DFT-HSE06 gives As-site Si neighboring a Ga-on-As antisite defect (Si<sub>As</sub>–Ga<sub>As</sub>) in gallium arsenide GaAs (defect charge 0, electron spin 1/2, point symmetry ~C1) (remark: sensitive to the k-mesh) a total arsenic spin population of 0.41 electrons, a total gallium spin population of 0.58 electrons and a total silicon spin population of 0.01 electrons.